Computed values

r²SCAN+rVV10 predicts that wurtzite GaN with Lu on 16.7% of the cation sites ((0001) film at +1% biaxial strain, one quasi-random Ga40Lu8N48 cell, uniform polarization reversal through the layered hexagonal structure) has a mean travel of the anions relative to the cations of 1.196 Å and an effective charge of an anion over its travel of -3.03 e. r2SCAN meta-GGA gives the (111) intrinsic stacking fault in a zinc-blende Ga0.5In0.5As random alloy (neglecting segregation) an expansion normal to the fault of 0.026 Å.